Simulation summary

HfPtSn (F-43m) by DFT (PBE) -> static permittivity 21
B3 AlP, biaxial ε∥ = -0.8%, (110) plane by DFT (PBE) -> static permittivity 10; vs observed: unstrained AlP (zincblende, F-43m): static permittivity 9.8